| Formula | Case | Functional | Remark | Lower bound of log10 of the TiSi₂(001)-to-SiO₂ uptake-rate ratio at 400 °C | Lower bound of log10 of the TiSi₂(001)-to-SiO₂ uptake-rate ratio at 550 °C | Upper end of the estimated range of log10 of the TiSi₂(001)-to-SiO₂ uptake rate ratio at 400 °C | Upper end of the estimated range of log10 of the TiSi₂(001)-to-SiO₂ uptake rate ratio at 550 °C |
|---|---|---|---|---|---|---|---|
| adsorbate-free C54-TiSi₂(001) with respect to amorphous SiO₂ with 4.1 surface OH groups/nm² | initial uptake of MoCl5 after the inhibitor aniline (100 Pa; a layer with a one-molecule gap in each cell wherever it stays), precursor at 10 Pa | transition-state theory on optB88-vdW//r²SCAN+rVV10 (no better than guessing on published processes) | r2SCAN+rVV10 missed its lab check on sticking probabilities; first steps on ideal surfaces, not a film's selectivity; one patch of a glass that a learned potential made; the limits are for a further step that takes 1 s or no time; the slab has a lower form; this approach missed its lab check on selectivity; uptake on SiO2 may be too low; uptake on TiSi2(001) is rough | -0.9 | -3.3 | 0.4 | 1.0 |